DFT results

vdW-DF2 gives CaAgRhH6 (F-43m) (+1.5% uniaxial strain along [001], other dimensions held) a total energy per atom referenced to zero strain of 0.391 meV per atom and a uniaxial tensile stress (negative in compression) of 1.157 GPa.
PET-OMat-S (machine-learned potential) predicts that CaIrSn (P4/nmm) (+3% biaxial strain in the (001) plane) has a total energy per atom referenced to zero strain of 18.48 meV per atom and an average in-plane stress (tensile positive) of 3.881 GPa.
PBEsol+D3 gives ClFILa (R3m) (+1.5% biaxial strain in the (0001) plane, other dimensions held) a total energy per atom referenced to zero strain of 5.190 meV per atom and an average in-plane stress (tensile positive) of 2.077 GPa.
r²SCAN gives ordered Sn0.25Ge0.625Si0.125 (P3m1) (-3% uniaxial strain along [0001]) a total energy per atom referenced to zero strain of 9.610 meV per atom and a uniaxial tensile stress (negative in compression) of -4.060 GPa.
MACE-MPA-0 (machine-learned potential) gives Rh2O3(II)-type gallium oxide (-1% uniaxial strain along [001]) a total energy per atom referenced to zero strain of 0.785 meV per atom and a uniaxial tensile stress (negative in compression) of -2.617 GPa.
PBEsol gives F6GaInKNa (F-43m) (+3% shear strain between [001] and [110]) a total energy per atom referenced to zero strain of 0.469 meV per atom and a stress in shear of 0.368 GPa.
r²SCAN predicts that HfSiO4 (I41/amd) (+3% biaxial strain in the (001) plane, other dimensions held) has a total energy per atom referenced to zero strain of 27.76 meV per atom and an average in-plane stress (tensile positive) of 12.52 GPa.
PET-OMat-S (machine-learned potential) predicts that zircon-type lutetium phosphate (+1.5% uniaxial strain along [001]) has a total energy per atom referenced to zero strain of 2.405 meV per atom and a uniaxial tensile stress (negative in compression) of 4.313 GPa.
r²SCAN predicts that GaN (gallium nitride) (R3m) (+1.6% biaxial strain in the (0001) plane, other dimensions held) has a total energy per atom referenced to zero strain of 8.723 meV per atom and an average in-plane stress (tensile positive) of 7.413 GPa.
PBEsol gives ordered Sc0.5Al0.5N (P4/mmm) (-2.4% biaxial strain in the (001) plane) a total energy per atom referenced to zero strain of 18.66 meV per atom and an average in-plane stress (tensile positive) of -13.08 GPa.
WC predicts that Al2SrTe4 (I422) (-1.5% biaxial strain in the (001) plane) has a total energy per atom referenced to zero strain of 2.621 meV per atom and an average in-plane stress (tensile positive) of -0.875 GPa.
PET-OMat-S+D3(BJ) (machine-learned potential) predicts that GaIn2N3 (P-3m1) (+1% biaxial strain in the (0001) plane) has a total energy per atom referenced to zero strain of 2.995 meV per atom and an average in-plane stress (tensile positive) of 4.052 GPa.
r²SCAN predicts that Al3NAs2 (I-4m2) (+4.5% biaxial strain in the (001) plane) has a total energy per atom referenced to zero strain of 33.27 meV per atom and an average in-plane stress (tensile positive) of 6.569 GPa.
PET-OMat-S (machine-learned potential) gives BaCu2O2 (I41/amd) (+1.5% shear strain between [100] and [001]) a total energy per atom referenced to zero strain of 0.159 meV per atom and a stress in shear of 0.227 GPa.
LDA gives Li7O6Ta (R3) (+2.4% biaxial strain in the (0001) plane) a total energy per atom referenced to zero strain of 5.701 meV per atom and an average in-plane stress (tensile positive) of 4.118 GPa.
r2SCAN+D3(BJ) gives chalcopyrite cadmium silicon phosphide (+1.5% uniaxial strain along [100]) a total energy per atom referenced to zero strain of 1.225 meV per atom and a uniaxial tensile stress (negative in compression) of 1.266 GPa.
r²SCAN gives AlIn4P2Sb3 (Cm) (+1% biaxial strain in the (001) plane) a total energy per atom referenced to zero strain of 1.549 meV per atom and an average in-plane stress (tensile positive) of 0.820 GPa.
r²SCAN predicts that Bi2CaO6Sr (R3) (-2.25% biaxial strain in the (10-10) plane) has a total energy per atom referenced to zero strain of 6.753 meV per atom and an average in-plane stress (tensile positive) of -3.243 GPa.
CHGNet 0.3.0+D3(BJ) (machine-learned potential) gives chalcopyrite Ga0.5Al0.5N (+2.4% biaxial strain in the (100) plane, other dimensions held) a total energy per atom referenced to zero strain of 16.01 meV per atom and an average in-plane stress (tensile positive) of 8.893 GPa.
PET-OMAD-S+D3(BJ) (machine-learned potential) predicts that CdMgSTe (Pmm2) (-2.25% biaxial strain in the (100) plane, other dimensions held) has a total energy per atom referenced to zero strain of 10.17 meV per atom and an average in-plane stress (tensile positive) of -2.775 GPa.
GFN1-xTB (tight binding) gives 1T-platinum disulfide (+3% biaxial strain in the (10-10) plane, other dimensions held) a total energy per atom referenced to zero strain of -176.8 meV per atom and an average in-plane stress (tensile positive) of 3.563 GPa.
r2SCAN+D4 gives Cs2S3Si (C2/m) (-2.25% uniaxial strain along [010]) a total energy per atom referenced to zero strain of 2.002 meV per atom and a uniaxial tensile stress (negative in compression) of -0.896 GPa.
HSE06 predicts that Heusler Co2GaMn (+1.6% uniaxial strain along [110], other dimensions held) (remark: doubtful) has a total energy per atom referenced to zero strain of 2.300 meV per atom and a uniaxial tensile stress (negative in compression) of 3.545 GPa.
r²SCAN predicts that Ba2AlTaO6 (barium aluminum tantalate) (Fm-3m) (+0.5% uniaxial strain along [001]) has a total energy per atom referenced to zero strain of 0.142 meV per atom and a uniaxial tensile stress (negative in compression) of 0.906 GPa.
r²SCAN predicts that In3Pd2 (P-3m1) (-2.4% biaxial strain in the (0001) plane) (remark: doubtful: the k-mesh, or the interpolation on it, may be too coarse) has a total energy per atom referenced to zero strain of 13.24 meV per atom and an average in-plane stress (tensile positive) of -4.798 GPa.
PET-OMat-S+D3(BJ) (machine-learned potential) gives B2MgS3Se (Cm) (+1.5% biaxial strain in the (100) plane) a total energy per atom referenced to zero strain of 2.733 meV per atom and an average in-plane stress (tensile positive) of 1.680 GPa.
vdW-DF3-opt1 predicts that ordered Cs1.5Rb0.5Te (P-4m2) (-0.75% biaxial strain in the (001) plane) has a total energy per atom referenced to zero strain of 0.363 meV per atom and an average in-plane stress (tensile positive) of -0.141 GPa.
PET-OMAD-S (machine-learned potential) gives ordered In0.5Al0.5Sb (R3m) (-0.8% uniaxial strain along [11-20]) a total energy per atom referenced to zero strain of 0.407 meV per atom and a uniaxial tensile stress (negative in compression) of -0.506 GPa.
r2SCAN+D3(BJ) gives SeTe2 (P63mc) (+2% uniaxial strain along [1-100]) a total energy per atom referenced to zero strain of 2.069 meV per atom and a uniaxial tensile stress (negative in compression) of 1.085 GPa.
PBEsol gives SiO2 (silica) (C2) (+0.75% uniaxial strain along [100]) a total energy per atom referenced to zero strain of 0.178 meV per atom and a uniaxial tensile stress (negative in compression) of 0.447 GPa.
r2SCAN+D3(BJ) gives PtS3Se3Sn2 (P3m1) (-2.4% uniaxial strain along [0001]) a total energy per atom referenced to zero strain of 1.124 meV per atom and a uniaxial tensile stress (negative in compression) of -0.672 GPa.
PET-MAD-S 1.6 (machine-learned potential) predicts that Cd2Pb2S3Se (R-3m) (+1.2% shear strain between [1-100] and [0001]) has a total energy per atom referenced to zero strain of 0.387 meV per atom and a stress in shear of 0.417 GPa.